formula	system	theory	remark	net Mo growth per cycle (400 °C) [atoms/nm²]
thermal ALD of Mo on Mo(110) from Mo(acac)3, then NH3, then H2	doses: 10 Pa for 2 s then 100 Pa for 10 s then 100 Pa for 10 s, with 5 s purges, acac: acetylacetonate	a mean-field microkinetic model on r2SCAN+rVV10//rev-vdW-DF2 (worse than guessing on published processes)	this model missed its lab check; the precursor already loosens a ligand as it lands; the model has no sink for the precursor's carbon, so any that stays limits growth; no growth of Mo, with solid MoC favoured; that may be false, as this functional puts deposition too far uphill; not yet steady	0.0092